When MoOI adsorbed on Si-terminated Mo3Si(110) is calculated with rev-vdW-DF2 (remark: this method missed its lab check), the surface binding energy of the adsorbate, E_b (negative if bound) is -5.53 eV and the E_f (vs. Mo(s), HI(g), H2O(g), H2(g)) is -2.10 eV.
We ran r2SCAN+rVV10//rev-vdW-DF2 on NHNH on Cu(111) (remark: the same calculation in rev-vdW-DF2 missed its lab check) and found that its surface binding energy of the adsorbate, E_b (negative if bound) is -1.34 eV and its formation energy relative to NH3(g) and H2(g) is 2.24 eV.
We ran rev-vdW-DF2//r2SCAN+rVV10 on RuCp2 adsorbed on Si(110), with one H on each top Si atom (coverage 0.80 per nm², intact) (remark: not checked against measurements) and found that its adsorption energy, negative when adsorption is favourable is -0.38 eV.
We ran rev-vdW-DF2//r2SCAN+rVV10 on CH4-adsorbed hydroxylated bixbyite Y2O3 (111) surface, 3.1 bridging OH groups/nm² (coverage 0.52 per nm², intact) (remark: not checked against measurements) and found that its adsorption energy, negative when adsorption is favourable is -0.24 eV.
We ran rev-vdW-DF2 on (2,4-dimethylpentadienyl)(ethylcyclopentadienyl)ruthenium adsorbed on TiN(111), with a full layer of O in the places of the next N (coverage 1.08 per nm², intact) (remark: not checked against measurements; an idealized termination; a bond of the surface opens) and found that its adsorption energy, negative when adsorption is favourable is -1.25 eV.
When trisilylamine adsorbed on bare Co(0001) (coverage 1.19 per nm², intact) is calculated with vdW-DF2 (remark: the same calculation in r2SCAN+rVV10 missed its lab check; at best metastable, as a reacted form is lower in r2SCAN+rVV10), the adsorption energy, negative when adsorption is favourable is -0.70 eV.
We ran rev-vdW-DF2//r2SCAN+rVV10 on thiophene adsorbed on 4H-SiC(0001), with one OH on each top Si atom (coverage 1.02 per nm², intact) (remark: not checked against measurements; an idealized termination) and found that its adsorption energy, negative when adsorption is favourable is -0.36 eV.
When SiBr4 adsorbed on Si-terminated Mo5Si3(110) is calculated with RPBE//rev-vdW-DF2 (remark: the same calculation in rev-vdW-DF2 missed its lab check), the surface binding energy of the adsorbate, E_b (negative if bound) is 0.28 eV and the formation energy taking HBr(g), SiH4(g) and H2(g) as reference states is -2.35 eV.